Computed values

Formula; Symmetry; Case; Theory; Result
Ca2CuO6Te; P21/c; -; DFT (r2SCAN); "density 5.19 g/cm³; energy above competing phases 31 meV/atom; cohesive energy 4.76 eV/atom"
AsPdY; Pnma; -; DFT (r2SCAN); net magnetic moment 0.00 μB/atom
yttrium zirconate (-111); P-1; -; DFT (r2SCAN); surface energy 1.05 J/m2
TiRu2Te6; Pnnm; no spin; r2SCAN+rVV10; formation energy -0.35 eV/atom
BiPd2Sc5; I4/mcm; -; DFT (r2SCAN); volume 21.5 Å³/atom
CrCuF6Sr; P21; -; r2SCAN+U; volume 12.9 Å³/atom
Mn11N20Si9; I-4; -; DFT (r2SCAN); "shear modulus 90 GPa; Young's modulus 234 GPa"
Cd3InCr8AsSe3S12; Pm; -; DFT (r2SCAN); formation energy -0.91 eV/atom
RhSSbTe2; Pnma; -; vdW-DF3-opt2; volume 24.4 Å³/atom
F8InNb; C2/c; -; r2SCAN+rVV10; net magnetic moment 0.00 μB/atom
BrFGd (21-30); P63mc; -; r2SCAN+rVV10; surface energy 0.30 J/m2
Cs3Ge8Bi; Imm2; -; r2SCANh; net magnetic moment 0.00 μB/atom
Ca2Cu3La2O8; I4/mmm; -; r2SCAN+U; net magnetic moment 0.00 μB/atom
Fe3Ga4Ge3; Im-3m; -; DFT (r2SCAN); volume 15.3 Å³/atom
Sr2IrSiSe6; P21; -; DFT (r2SCAN); net magnetic moment 0.00 μB/atom
Ba3Mn2O5Sc2Si2; I4/mmm; double counting: following, bands: r2scan, kelvin: 600; r2SCAN+DMFT at 600 K, paramagnetic; "paramagnet's gap by DMFT 0.0 eV; lasting local moment by DMFT 3.29 μB; instantaneous local moment by DMFT 3.56 μB"